Simulation summary

Calculations on an O atom (neighbours Ga at 1.82 Å (which has 3 O), Ga at 1.89 Å (5 O), In at 2.10 Å (6 O); 2.7 Å from the defect) at an O vacancy (charge 0; the missing O was bonded to 3 Ga; nearest metals Ga at 1.4 Å, Ga at 1.6 Å, Ga at 2.3 Å, In at 3.2 Å and In at 3.7 Å) in amorphous indium gallium oxide with an atomic In:Ga ratio of 1:2 with r2SCAN with half a core hole (remark: such values missed their lab check; a learned potential made the glass; includes a lasting rearrangement of the glass) yield a shift of the onset of the O K-edge absorption (relative to the same atom without the defect) of -0.24 eV and a shift of the centroid of the O K-edge absorption (relative to the same atom without the defect) of 0.20 eV.
Calculations on an O atom (of a hydroxyl; neighbours Ga at 2.04 Å (which has 5 O), In at 2.26 Å (5 O), In at 2.42 Å (6 O); H at 0.976 Å; 0.98 Å from the defect) at interstitial H (charge +1; as a hydroxyl; nearest metals Ga at 2.5 Å, In at 2.8 Å, In at 2.9 Å, In at 3.0 Å and In at 3.0 Å) in low-density non-crystalline InGaZnO4 (mass density 4.75 g/cm³) with r2SCAN with half a core hole (remark: such values missed their lab check; a learned potential made the glass; includes a lasting rearrangement of the glass) yield a shift of the onset of the O K-edge absorption (relative to the same atom without the defect) of 2.21 eV and a shift of the centroid of the O K-edge absorption (relative to the same atom without the defect) of 1.27 eV.
Calculations on an O atom (neighbours Ga at 1.81 Å (which has 4 O), Ga at 1.87 Å (4 O), Zn at 1.92 Å (4 O); 2.65 Å from the defect) at an O vacancy (charge 0; the missing O was bonded to 1 In, 2 Ga and 1 Zn; nearest metals In at 1.6 Å, Ga at 1.7 Å, Ga at 2.3 Å, Zn at 2.8 Å and Ga at 3.4 Å) in a-InGaZnO (In:Ga:Zn = 2:3:1) with LAK with a full core hole on r2SCAN geometries (remark: such values missed their lab check; a learned potential made the glass) yield a shift of the onset of the O K-edge absorption (relative to the same atom without the defect) of -0.46 eV and a shift of the centroid of the O K-edge absorption (relative to the same atom without the defect) of 0.10 eV.
Calculations on an O atom (neighbours Zn at 1.94 Å (which has 4 O), Zn at 1.97 Å (3 O), Zn at 2.07 Å (4 O), Zn at 2.17 Å (5 O); 2.73 Å from the defect) at an O vacancy (charge +2; the missing O was bonded to 1 In and 3 Zn; nearest metals Zn at 2.0 Å, Zn at 2.2 Å, In at 2.4 Å, Zn at 2.7 Å and Zn at 3.3 Å) in amorphous indium zinc oxide with an atomic In:Zn ratio of 1:2 with r2SCAN with half a core hole (remark: such values missed their lab check; a learned potential made the glass; includes a lasting rearrangement of the glass) yield a shift of the onset of the O K-edge absorption (relative to the same atom without the defect) of -0.23 eV and a shift of the centroid of the O K-edge absorption (relative to the same atom without the defect) of 0.14 eV.
Calculations on an O atom (neighbours In at 2.08 Å (which has 5 O), In at 2.09 Å (5 O), In at 2.24 Å (6 O); 2.63 Å from the defect) at an O vacancy (charge +2; the missing O was bonded to 2 In and 1 Ga; nearest metals Ga at 2.1 Å, In at 2.3 Å, In at 2.4 Å, In at 3.4 Å and In at 3.6 Å) in amorphous In-Ga oxide (In:Ga = 2:1) with r2SCAN with a full core hole (remark: such values missed their lab check; a learned potential made the glass) yield a shift of the onset of the O K-edge absorption (relative to the same atom without the defect) of -1.03 eV and a shift of the centroid of the O K-edge absorption (relative to the same atom without the defect) of -0.35 eV.
Calculations on an O atom (neighbours Zn at 2.00 Å (which has 4 O), Zn at 2.02 Å (4 O), Zn at 2.07 Å (4 O), In at 2.12 Å (4 O); 2.32 Å from the defect) at an O vacancy (charge +2; the missing O was bonded to 2 In and 1 Zn; nearest metals Zn at 2.1 Å, In at 2.4 Å, In at 2.8 Å, Zn at 3.1 Å and Zn at 3.1 Å) in amorphous In-Ga-Zn oxide (In:Ga:Zn = 2:1:3) with LAK with a full core hole on r2SCAN geometries (remark: such values missed their lab check; a learned potential made the glass; includes a lasting rearrangement of the glass) yield a shift of the onset of the O K-edge absorption (relative to the same atom without the defect) of 0.19 eV and a shift of the centroid of the O K-edge absorption (relative to the same atom without the defect) of -0.31 eV.
With r2SCAN with a full core hole, we obtain for an O atom (neighbours Ga at 1.96 Å (which has 4 O), Ga at 1.98 Å (4 O), Zn at 1.98 Å (4 O), Zn at 2.24 Å (4 O); 2.81 Å from the defect) at an O vacancy (charge +2; the missing O was bonded to 2 Ga and 2 Zn; nearest metals Zn at 2.1 Å, Ga at 2.5 Å, Zn at 2.5 Å, Ga at 3.3 Å and Ga at 3.3 Å) in a-InGaZnO (In:Ga:Zn = 1:3:6) (remark: such values missed their lab check; a learned potential made the glass; includes a lasting rearrangement of the glass) a shift of the onset of the O K-edge absorption (relative to the same atom without the defect) of 0.30 eV and a shift of the centroid of the O K-edge absorption (relative to the same atom without the defect) of -0.23 eV.
With r2SCAN with a full core hole, we obtain for an O atom (of a hydroxyl; neighbours Zn at 2.02 Å (which has 4 O), Zn at 2.06 Å (5 O), Zn at 2.06 Å (4 O); H at 0.975 Å; 0.97 Å from the defect) at interstitial H (charge +1; as a hydroxyl; nearest metals Zn at 2.4 Å, Zn at 2.4 Å, Zn at 2.5 Å, Zn at 2.6 Å and Zn at 2.8 Å) in amorphous gallium zinc oxide with an atomic Ga:Zn ratio of 1:5 (remark: such values missed their lab check; a learned potential made the glass; includes a lasting rearrangement of the glass) a shift of the onset of the O K-edge absorption (relative to the same atom without the defect) of 1.21 eV and a shift of the centroid of the O K-edge absorption (relative to the same atom without the defect) of 0.56 eV.